Simulation summary

Compound; Space group; Case; Method; Remark; Result; experiment
zinc-blende GaAs(110) slab; F-43m; 14.2 Å thick; GGA-PBE; -; VBM depth below vacuum 4.9 eV; ionisation energy = 5.5 eV (zinc blende, single crystal, (110) face, cleaved in UHV)
6H-ZnS; -; Cl_S (site 2 of 3), 16.7% Cl doping; GGA-PBEsol; doubtful; "net spin magnetic moment per cell 0.225 μ_B; maximum site-projected spin moment 0.070 μ_B"; -